DFT results

CoPtNi3 (space group #160) was studied in HSEsol, where its total magnetic moment per atom equals 0.9 μB per atom.

A neutral Cr-on-Ti antisite in Ti2Cr2CN3 (space group R-3m) (32-atom cell, from the pure elements) was studied in r2SCAN+rVV10, where its ΔEf equals 2.3 eV.

A Ca dopant on a Ba site (CaBa) in Ba2SrHf2O7 (space group #139) (1 in every 4 substituted) was studied in optB88-vdW, where its energy of substitution equals 0.5 eV.

Within HSE, CsRbGd2Se4 (space group #10) is found to have a total magnetic moment per atom of 1.8 μB per atom.

A neutral Al vacancy (VAl) (site 3 of 4) in GaAl4P4As (space group #160) (70 atoms per supercell) was studied in GGA-PBEsol (remark: doubtful: the moment doesn't fit the electron count, so bands are partly filled on this k-mesh), where its net magnetic moment of the simulation cell (spin only) equals 1.204 Bohr magnetons and its highest spin magnetic moment among all atomic sites equals 0.264 Bohr magnetons.

Cu2ZnI4 (space group #121) was studied in PET-MAD-S 1.6 (machine-learned potential), where its elastic stiffness coefficient c44 equals 18.64 GPa, its polycrystalline Poisson's ratio ν (Hill average) equals 0.281, its speed of sound (longitudinal, polycrystalline) equals 2.769 km s⁻¹, its aggregate shear-wave velocity VS equals 1.529 km s⁻¹ and its ΘD (elastic) equals 161.4 K.

Within HISS, the (10-11) surface of Ti3In2 (space group R-3m) (7.8 Å film) is found to have a density of electronic states g(E) within roughly 0.2 eV on either side of the Fermi level of 0.455 states/eV per atom, a spin polarization near the Fermi level of -22.48 % and a highest spin magnetic moment among all atomic sites of 1.487 Bohr magnetons.

CaCu3Si2Ge2O12 (space group C2/m) was studied in r²SCAN, where its average volume per atom equals 9 Å^3/atom.

Within HSE, Sc6ZnAl5(010) surface (space group #65) (thickness t = 21.2 Å) (remark: doubtful: it includes the strain energy of another functional's geometry) is found to have an E_surf of 1.4 J m-2.

A neutral interstitial B atom (B_i) in LiNiH3 (space group #221) (40 atoms per supercell) was studied in M11-L, where its density of electronic states g(E) within roughly 0.4 eV on either side of the Fermi level equals 0.165 states/eV per atom.

TiAlNb2C4(010) surface (space group #12) (thickness t = 4.6 Å) was studied in HSE12s (remark: doubtful: it includes the strain energy of another functional's geometry), where its E_surf equals 3.7 J m-2.

Within LDA, CoIr3 (space group #221) is found to have a density of electronic states g(E) within roughly 0.4 eV on either side of the Fermi level of 1.431 states/eV per atom.